DFT-r2SCAN run on CoFe4VO8 (C2/m) finished: net magnetization = 0.3 Bohr magnetons per atom
DFT-r2SCAN run on Li5Ru4Rh6Si5 (I4/mmm) finished: net magnetization = 0.0 Bohr magnetons per atom
DFT-PBE run on Tl10SeI8 (P1) finished: net magnetization = 0.0 Bohr magnetons per atom
DFT-r2SCAN run on KV2H5 (C2/m) finished: net magnetization = 0.0 Bohr magnetons per atom